Simulation summary

Task: estimate the optPBE-vdW result for Mg₄Ta₂Pd₃Pt₃ (P4/mmm, #123).
Answer: E_f -0.70 eV atom⁻¹

Q: What does MACE-MPA-0 (machine-learned potential) give for Ta3Sb4 (I4/mmm)?
A: The E_f is 0.02 eV atom⁻¹.

Q: What does DFT-r2SCAN give for MgLi₂SiSe₄ (I4̄2m, #121)?
A: The E_f is -1.14 eV atom⁻¹.

Q: What does DFT-r2SCAN give for ordered In₀.₈Al₀.₂P₀.₂As₀.₈ (Cm, #8)?
A: The E_f is -0.43 eV atom⁻¹.

Q: What does HSE06+D3(BJ) give for HfZr₂SnTe₈ (P2/m, #10)?
A: The E_f is -0.79 eV atom⁻¹.

Task: estimate the rVV10 result for Sn4TeS7 (P3m1).
Answer: E_f -0.42 eV atom⁻¹

Q: What does DFT-r2SCAN give for ordered AgGaS₀.₅Te₁.₅ (P1, #1) (ordering with P1 symmetry, 58% of pairs unlike)?
A: The E_f is -0.34 eV atom⁻¹.

Task: estimate the DFT-HSE06 result for CsKMoBr₆ (F4̄3m, #216) (remark: doubtful: it includes the strain energy of another functional's geometry).
Answer: E_f -1.28 eV atom⁻¹